m-HfO2, carbon interstitial, spin state with total moment 1 μB for defect charge -3 and 0 μB for defect charge -4, metastable form of the defect at charge -3 by HISS (remark: one charge is never the lowest (negative U); the same atoms are lower as another defect; an unsure charge correction) => total mass-weighted distortion ΔQ (-3/-4) 4.00 amu^½ Å, largest shift in atomic position between the relaxed -3 and -4 charge states 0.26 Å